HSE06 gives rhombohedral NbV2C2 (niobium vanadium carbide) (R-3m, no. 166) a lowest optical phonon at the zone centre (negative if imaginary) of 162.0 cm⁻¹. r2SCAN+rVV10 predicts that tetragonal LaPdSi (lanthanum palladium silicide) (I41md, no. 109) has a density of states within about 0.2 eV of the Fermi level of 0.565 states/eV per atom. r2SCAN gives WCdAl2 (I4/mmm) a density of states within about 0.4 eV of the Fermi level of 0.122 states/eV per atom and a highest zone-centre vibration of the computed cell of 350.4 cm⁻¹. HSEsol predicts that rhombohedral Ca2Mg3Cu intermetallic (R-3m, no. 166) has a density of states within about 0.2 eV of the Fermi level of 0.601 states/eV per atom. rVV10 predicts that cubic NH4At (P-43m, no. 215) has a volume of 14.2 Å³ per atom. r2SCAN predicts that MgGeN2O8 (C2/m) has a volume of 9.4 Å³ per atom. r2SCAN predicts that Ni2CuIn (I4/mmm) has a resistivity times mean free path, ρλ (in the basal plane) of 13.65 10⁻¹⁶ Ω m² and a resistivity times mean free path, ρλ (along c) of 6.620 10⁻¹⁶ Ω m². SevenNet-l3i5 (machine-learned potential) gives tetragonal HfSc3In4 intermetallic (I4/mmm, no. 139) an elastic constant C44 of 33.63 GPa, a Poisson's ratio (Hill average) of 0.338, a longitudinal speed of sound in a polycrystal of 3.973 km/s, a transverse speed of sound in a polycrystal of 1.964 km/s and an elastic Debye temperature of 233.0 K. r2SCAN+rVV10 predicts that rhombohedral ordered BiAsS0.5Te2.5 (R3m, no. 160) has a lattice constant a of 4.163 Å, a lattice constant c of 59.63 Å, a density of 6.891 g/cm³ and a mean distance to the nearest neighbour of 2.902 Å. evGW0@r2SCAN predicts that cubic BAs (F-43m) (+1% uniaxial strain along [001]) has a theoretical band gap of 1.93 eV. Experimentally, unstrained BAs (cubic, F-43m) has a band gap of 1.81 eV. HSE06 gives cubic CrSn4 intermetallic (Im-3m, no. 229) (remark: without LO-TO splitting) a highest zone-center phonon frequency of 235 cm⁻¹. r2SCAN gives trigonal SrMoAsO6 (P312, no. 149) a volume of 13.4 Å³ per atom. MACE-MPA-0 (machine-learned potential) gives gamma-cesium lead iodide (Pnma, no. 62) (-0.5% (001) biaxial strain) an energy relative to the unstrained cell of 0.128 meV/atom and a mean in-plane stress, positive in tension of -0.084 GPa. PBEsol gives rhombohedral ordered AlP0.25As0.5Sb0.25 (R3m, no. 160) (+2% uniaxial strain parallel to [0001]) a lowest optical phonon at the zone centre (negative if imaginary) of 48.22 cm⁻¹, a mean lattice thermal conductivity at 300 K of 24.88 W/(m K), a lattice thermal conductivity across the c axis at 300 K of 29.72 W/(m K) and a mean lattice thermal conductivity at 300 K with a single isotope of each element of 25.06 W/(m K). PBEsol predicts that rhombohedral PbSi3Ge4 (R3m, no. 160) (-0.75% (0001) biaxial strain) has a volume of 23.2 Å³ per atom. LDA predicts that tetragonal ordered Sn0.5Si0.5S2 (I-4, no. 82) (keeping the GeSiS4 lattice) has a theoretical smallest direct gap of 1.782 eV. PBEsol gives rhombohedral Sc2SbSe (R-3m, no. 166) (remark: without LO-TO splitting) a highest zone-center phonon frequency of 244 cm⁻¹. PET-OMAD-S (machine-learned potential) gives triclinic ordered MgSn0.75Ge0.25P2 (P1, no. 1) a formation energy of -0.29 eV per atom. vdW-DF-cx predicts that trigonal TaTiN2 (tantalum titanium nitride) (P31m, no. 157) has a volume of 10.9 Å³ per atom. LDA predicts that tetragonal Ba3TiSe5 (barium titanium selenide) (I4/mcm, no. 140) (remark: doubtful: it includes the strain energy of another functional's geometry) has a formation energy of -1.76 eV per atom. r2SCAN gives SbN2F5 (Immm) a theoretical smallest direct gap of 5.086 eV. HSE06 predicts that Al2ZnGeO6 (R3) has a formation energy of -2.37 eV per atom. HSE06 gives hexagonal diamond (carbon) a theoretical band gap of 4.39 eV. In the lab, C (phase not stated) shows a band gap of 5.47 eV (300 K). r2SCAN gives In4Ga3AlAs8 (P-4m2) (on the lattice of In4Ga3AlSb8) a mean distance to the nearest neighbour of 2.719 Å and a mean distance from the As site to its 4 nearest neighbours of 2.751 Å. BLYP gives rhombohedral Hg3BeSe2Te2 (R3m, no. 160) a theoretical band gap of 0.00 eV. PET-OMat-S+D3(BJ) (machine-learned potential) predicts that hexagonal Cs2AgAuTe2 (cesium silver gold telluride) (P-6m2, no. 187) (ε = +1% along [0001], all other strain components zero) (remark: without LO-TO splitting) has a highest zone-center phonon frequency of 141 cm⁻¹. r2SCAN predicts that tetragonal MnGaGe (manganese gallium germanide) (P4/nmm, no. 129) (ε = -2.4% along [100], all other strain components zero) has a mean distance to the nearest neighbour of 2.509 Å, a shortest distance from Ga to its first shell of neighbours of 2.478 Å and a longest distance from Ga to its first shell of neighbours of 2.806 Å. WC gives trigonal V2Ru intermetallic (P-3m1, no. 164) a formation energy of -0.30 eV per atom. PBEsol gives rhombohedral CaMgTe2 (calcium magnesium telluride) (R-3m, no. 166) a hole mass (harmonic mean over directions) of 0.321 m_e, a shear modulus (Hill average) of 26.66 GPa, a Young's modulus (Hill average) of 66.84 GPa, an elastic constant C11 of 78.54 GPa and an elastic constant C12 of 26.58 GPa. PET-OMAD-S (machine-learned potential) predicts that A15 Mo3Ge has a bulk modulus of 234 GPa. r2SCAN predicts that PoGa2S4 (I4/m) (+3.6% biaxial strain in the (001) plane) has a static dielectric constant of 13.2. PBEsol gives cubic Ba2TlTaO6 (barium thallium tantalum oxide) (Fm-3m, no. 225) (remark: without LO-TO splitting) a highest zone-center phonon frequency of 805 cm⁻¹.